At the PBEsol+D3(BJ) level, tetragonal barium lead oxide BaPbO₂ (P4/mmm, #123) shows an E_form of -1.84 eV/atom.

Experimentally, SiC (phase not stated) has a formation enthalpy of -65.3 kJ/mol, or -0.338 eV/atom (298 K, marked uncertain). At the PET-MAD-S 1.6+D3(BJ) (machine-learned potential) level, 19H-SiC (P3m1) shows an E_form of -0.36 eV/atom.

According to PET-OMat-S (machine-learned potential), tetragonal yttrium cobalt germanide YCoGe₅ (P4/mmm, #123) has an E_form of -0.24 eV/atom.

In the lab, SnO2 (P42/mnm) shows a formation enthalpy of -580.7 kJ/mol (tetragonal, 298 K). At the PBEsol level, rutile SnO₂ (remark: doubtful: it includes the strain energy of another functional's geometry) shows an E_form of -1.75 eV/atom.

At the r2SCAN level, cubic Ta-Sn compound Ta₃Sn (Pm3̄n, #223) (remark: doubtful: it includes the strain energy of another functional's geometry) shows an E_form of -0.08 eV/atom.

According to PBE+U, hexagonal Gd₃Ni₇BC (P6₃/mmc, #194) has an E_form of -0.33 eV/atom.

According to LDA, KCdSb (P63mc) has an E_form of -0.30 eV/atom.

In the lab, Nb2O5 (P2/m) shows a formation enthalpy of -1899.5 kJ/mol (α, 298 K). At the PBE+D2 level, monoclinic niobium oxide Nb₂O₅ (P2/m, #10) (remark: doubtful: it includes the strain energy of another functional's geometry) shows an E_form of -2.64 eV/atom.

According to PBE+U, trigonal strontium vanadium chromium oxide Sr₅V₃Cr₂O₁₅ (P3̄m1, #164) has an E_form of -2.81 eV/atom.

At the LDA level, rhombohedral gallium aluminum phosphide GaAl₄P₅ (R3m, #160) shows an E_form of -0.60 eV/atom.

According to PBE, tetragonal magnesium tin titanium oxide Mg₂SnTiO₆ (P4/mmm, #123) has an E_form of -1.96 eV/atom.

Experiment gives CdGa2O4 (Fd-3m) a formation enthalpy of -324.1 kcal/mol (298 K). At the PBE+D3(BJ) level, CdGa₂O₄ spinel (remark: doubtful: it includes the strain energy of another functional's geometry) shows an E_form of -1.70 eV/atom.

According to LDA, SiGeO4 (Cmmm) has an E_form of -2.61 eV/atom.

According to r2SCAN, Pt5InPb (P4/mmm) has an E_form of -0.28 eV/atom.

According to PBE, Cu2CdSiTe4 (I-42m) has an E_form of -0.18 eV/atom.

According to PBE, a nanosheet of titanium tin sulfide TiSnS₄ has an E_form of -0.78 eV/atom.